PW91 predicts that a neutral silicon monovacancy in SiGe [Cmc21] (+2.4% biaxial (10-10) strain, 32-atom supercell, Ge-rich conditions) (remark: doubtful: it includes the strain energy of another functional's geometry) has a formation energy of 2.57 eV.
DFT-LDA predicts that a neutral silicon monovacancy (site 3 of 6) in Si6Ge5Sn [P1] (24-site supercell, all Δμ = 0 relative to the elemental phases) (remark: doubtful) has a formation energy of 1.90 eV.
DFT (PBEsol) gives a neutral lanthanum-on-cobalt antisite in LaCo2B2 [I4/mmm] (25-site supercell, all Δμ = 0 relative to the elemental phases) a formation energy of 6.58 eV.
MACE-MPA-0+D3(BJ) (machine-learned potential) gives a neutral O vacancy (site 1 of 5) in MgZn4O5 [R3m] (30-atom cell, from the pure elements) a formation energy of 4.32 eV.
MACE-MPA-0 (machine-learned potential) predicts that a neutral Se vacancy (site 3 of 3) in WMoSSe3 [P3m1] (24-atom cell, from the pure elements) (remark: doubtful: it includes the strain energy of another functional's geometry) has a formation energy of 2.44 eV.
DFT (r2SCAN) predicts that the neutral zirconium self-interstitial in Zr4WC5 [R-3m] (30-site supercell, all Δμ = 0 relative to the elemental phases) (remark: doubtful: it includes the strain energy of another functional's geometry) has a formation energy of 6.59 eV.
DFT (PBE) predicts that a neutral silicon monovacancy (site 4 of 4) in Ti3IrSi4 [Pm] (32-site supercell, all Δμ = 0 relative to the elemental phases) has a formation energy of 1.55 eV.
r2SCAN+rVV10 predicts that the neutral silicon self-interstitial in SnSi5C4Ge2 [P1] (24-site supercell, all Δμ = 0 relative to the elemental phases) (remark: doubtful: it includes the strain energy of another functional's geometry) has a formation energy of 3.58 eV.
DFT (PBE) predicts that a neutral nickel monovacancy in PdNiSi4 [R-3m] (24-site supercell, all Δμ = 0 relative to the elemental phases) (remark: doubtful: it includes the strain energy of another functional's geometry) has a formation energy of 2.04 eV.
DFT (PBE) gives a neutral Li-on-Zr antisite in Li2ZrRh4Bi [R-3m] (32-atom cell, from the pure elements) a formation energy of 2.58 eV.
PET-OMat-S+D3(BJ) (machine-learned potential) gives a neutral sulfur monovacancy in zinc sulphide [P42/mnm] (32-atom supercell, S-rich conditions) a formation energy of 3.56 eV.
DFT (PBEsol) gives a neutral B interstitial in Co3NiSi8 [Cmmm] (24-atom cell, from the pure elements) (remark: doubtful: it includes the strain energy of another functional's geometry) a formation energy of 2.44 eV.
DFT (PBE) gives a neutral indium monovacancy (next to 5 Au and 8 In) in AuIn2 [P4/nmm] (24-atom supercell, In-rich conditions) a formation energy of 0.56 eV.
DFT (PBE) predicts that neutral nitrogen at an interstitial site in HfZrH4 [C2/m] (24-site supercell, all Δμ = 0 relative to the elemental phases) has a formation energy of 0.14 eV.
PET-OMAD-S (machine-learned potential) predicts that a neutral niobium monovacancy in TaNbP2 [Imm2] (32-site supercell, all Δμ = 0 relative to the elemental phases) has a formation energy of 3.70 eV.
DFT (PBE) gives a neutral O vacancy (3-fold site) in HfTiZr2O8 [I-42m] (24-atom cell, from the pure elements) (remark: doubtful: it relaxed to a cell whose proportions differ from the given one's by over 8%) a formation energy of 5.65 eV.